Computed values

* O₂ScZn in P6̄m2: DFT (r2SCAN) magnetic moment 0.00 μB per atom